First-principles data

Task: estimate the DFT-PBEsol result for A15 triniobium germanide (remark: doubtful).
Answer: DOS near E_F (about ±0.4 eV) 1.032 states/eV per atom